The (110) facet of Mn-Zn-Al compound Mn2ZnAl [P4/mmm] (7.7 Å slab) was studied in PBE, where its net moment equals 1.5 μB/atom. Within PBE, anti-Ruddlesden-Popper OSb2Sr4 [I4/mmm] is found to have a theoretical widest gap near the Fermi level of 0.941 eV and a theoretical gap between filled and empty levels of 0.941 eV. Ge3Sn5 [Cm] was studied in SevenNet-l3i5 (machine-learned potential), where its energy of formation equals 0.0 eV/atom. The (001) facet of lutetium silver selenide (LuAgSe2) [P2_12_12_1] (13.4 Å slab) was studied in HSE06@PBE, where its theoretical smallest direct gap equals 2.295 eV. Experiment gives Si3N4 (amorphous) a band gap of 5.0 eV (stoichiometric). beta-silicon nitride was studied in PBE0@PBE, where its theoretical band gap equals 6.4 eV. the Co-Ni-Cu compound CoNiCu [P3m1] was studied in PBEsol, where its energy of formation equals 0.1 eV/atom. Within LDA, the V_{Al}[0] defect in indium aluminum antimonide (In2AlSb3) [P3m1] (24-atom supercell) is found to have a theoretical gap between filled and empty levels of 0.000 eV. The (100) facet of cerium silver antimonide (CeAgSb2) [P4/nmm] (4.4 Å slab) was studied in r2SCAN (remark: doubtful: it includes the strain energy of another functional's geometry), where its surface energy equals 0.8 J/m2. The (100) facet of gamma-MoNi3 (4.1 Å slab) was studied in LDA, where its surface energy equals 2.7 J/m2. Within BLYP, lanthanum aluminum carbide (La3AlC) [Pm-3m] is found to have a density of states within about 0.4 eV of the Fermi level of 0.762 states/eV per atom. Within GFN1-xTB (tight binding), Si3C [Imm2] is found to have a density of states within about 0.4 eV of the Fermi level of 0.098 states/eV per atom, a shear modulus (Hill average) of 65.85 GPa, a Young's modulus (Hill average) of 169.1 GPa, an energy of mixing from Si and C in the P63/mmc structure of 152.9 meV/atom, a Poisson's ratio (Hill average) of 0.284 and a Vickers hardness (empirical estimate) of 9.944 GPa. Within PBE, the Sn_{Zr} defect in CHfNZr [R3m] (1 in every 7 substituted) is found to have a lattice constant a of 3.279 Å, a lattice constant c of 16.09 Å, a mean distance from the doped site to its 6 nearest neighbours of 2.353 Å and a change in volume per atom of 0.658 %. In experiments on TiN (Fm-3m), the work function is 3.74 eV. Within revPBE, the (110) surface of rock-salt TiN [Fm-3m] (7.4 Å film) is found to have a work function of 2.6 eV. Within PBEsol, the (001) facet of FeS2Se2Ti2 [C2/m] (5.2 Å slab) (remark: doubtful) is found to have a density of states within about 0.2 eV of the Fermi level of 0.677 states/eV per atom. Within revPBE+D3(BJ), the V_{Se}[0] defect (next to 2 Ge and 1 Sn) in GeSe6Sn2 [C2/m] (supercell size: 27 atoms, reference: pure elements) (remark: doubtful: it includes the strain energy of another functional's geometry) is found to have a defect formation energy of 1.3 eV. The (100) facet of tantalum tungsten silicide (TaWSi4) [C2/m] (4.0 Å slab) was studied in PBE, where its density of states within about 0.2 eV of the Fermi level equals 0.755 states/eV per atom. Within r2SCAN, the V_{Se}[0] defect in MoSeTe [P-3m1] (+1.2% biaxial strain in the (0001) plane of the ordered structure, 24-atom supercell) (remark: doubtful) is found to have a net spin moment of the cell of 0.123 μB and a largest spin moment on one atom of 0.053 μB. The (110) surface of MgV2O6 [C2/m] (6.5 Å film) was studied in LAK (remark: doubtful: it includes the strain energy of another functional's geometry), where its surface energy equals 0.6 J/m2. the Co-Ni-Cu compound Co2NiCu [C2/m] was studied in PBEsol, where its lattice constant a equals 4.248 Å, its lattice constant b equals 2.451 Å, its lattice constant c equals 8.278 Å, its density equals 9.388 g/cm³, its mean distance to the nearest neighbour equals 2.445 Å and its mean distance from Ni to its 12 nearest neighbours equals 2.448 Å. Within AM05, the Sb_{Ge} defect in CGeSi2 [P-4m2] (1 in every 8 substituted) is found to have a density of states within about 0.4 eV of the Fermi level of 0.165 states/eV per atom. InP3Sb2 [P-6m2] was studied in r²SCAN+D3(BJ), where its theoretical band gap equals 0.0 eV. Within PET-OMAD-S (machine-learned potential), potassium sodium silver sulfide (KNaAg4S3) [Cm] is found to have a volume of 21 Å³/atom. A two-dimensional structure of manganese nickel chloride (MnNiCl4) was studied in HSE06, where its electron affinity equals 4.0 eV. vanadium tantalum oxide (VTaO4) [I-4m2] was studied in PBE, where its net moment equals 0.3 μB/atom.